Q: What does DFT-r2SCAN give for Li in Cu?
A: The dγ_SF/dc is -1.20 mJ/m² per at.%, the γ$_{SF}$ of the pure metal is 51.1 mJ/m² and the volume change per dissolved impurity atom is 0.374 Å^3.

Q: What does r²SCAN+rVV10 give for SrTiO$_3$(100) with a CuAu$_3$(100) overlayer?
A: The shortest distance across the interface is 2.11 Å and the interfacial dipole shift is 0.941 eV.

Q: What does DFT-r2SCAN give for Ti$_3$Si (I$\bar{4}$)?
A: The total magnetic moment per atom is 0.0 Bohr magnetons per atom.

Task: estimate the r²SCAN+rVV10 with HSE06 band edges result for a ZnCr$_2$O$_4$(111)/WSe$_2$(0001) junction.
Answer: valence band lineup (ZnCr$_2$O$_4$ measured from WSe$_2$) -1.44 eV and conduction band lineup (ZnCr$_2$O$_4$ measured from WSe$_2$) 1.40 eV

Task: estimate the r²SCAN+rVV10 result for ZnSiN$_2$(010) with a TiAl$_3$(112) overlayer.
Answer: shortest distance across the interface 1.96 Å and interfacial dipole shift -0.0700 eV

Task: estimate the HSE06 + spin-orbit coupling result for the GaAs$_{1-x}$P$_x$ (x = 0.1875)/AlP interface grown on GaAs(001).
Answer: conduction band lineup (AlP measured from GaAs$_{0.8125}$P$_{0.1875}$) -0.427 eV, valence band lineup (GaAs$_{0.8125}$P$_{0.1875}$ measured from AlP) 0.854 eV, calculated band gap of GaAs$_{0.8125}$P$_{0.1875}$ 1.46 eV and calculated band gap of AlP 1.89 eV

Q: What does r²SCAN+rVV10 with HSE06 band edges give for an AlF$_3$(01$\bar{1}$2)/Bi$_2$MgO$_6$(100) junction?
A: The valence band lineup (AlF$_3$ measured from Bi$_2$MgO$_6$) is -1.92 eV and the conduction band lineup (AlF$_3$ measured from Bi$_2$MgO$_6$) is 7.76 eV.

Q: What does r²SCAN+rVV10 give for SrCdPF (P4/nmm)?
A: The volume per atom is 20 Å3/atom.

Task: estimate the r²SCAN+rVV10 result for R-3m HgIn(01-12) on P63mc AlN(11-20) (remark: this method failed a lab check: work of separation).
Answer: W$_{sep}$ 0.945 J/m²

Q: What does r²SCAN+rVV10 give for As$_2$Te$_3$(001) with a TmIn$_3$(110) overlayer (remark: this method failed a lab check: work of separation)?
A: The W$_{sep}$ is 1.37 J/m².

Task: estimate the r²SCAN+rVV10 result for MgO$_2$H$_2$(0001) with a Pd$_2$Si(0001) overlayer (remark: this method failed a lab check: work of separation).
Answer: W$_{sep}$ 0.473 J/m²

Q: What does r²SCAN with HSE06 band edges give for the Ga/BeTe(110) interface (remark: this method failed a lab check: a barrier's change between two contacts on one III–V crystal; this method failed a lab check: a barrier's change between two nitrides or other such compounds on Si or Ge)?
A: The electron injection barrier is 1.39 eV and the hole injection barrier is 1.02 eV.